Calculated properties

Task: estimate the RPBE//r2SCAN+rVV10 result for the reaction HBr(g) → Br(surface) + 1/2 H2(g) on initially unpassivated aluminum (111) surface with bromine adsorbed to an areal density of 14.5 atoms/nm² (surface unit cell of 0.83 nm²) (remark: r2SCAN+rVV10 missed its lab check; a rebuilt layer, which a real surface needn't reach).
Answer: average reaction energy from zero to this coverage -0.82 eV

Q: What does HSE06//r2SCAN+rVV10 give for the reaction O(surface) + F2(g) → 2 F(surface) + 1/2 O2(g) on initially bare monoclinic HfO2 (-111) surface after exchanging 5.3 O nm⁻² for 2 F apiece (surface unit cell of 1.31 nm²) (remark: not checked against measurements)?
A: The average reaction energy from zero to this coverage is -4.97 eV.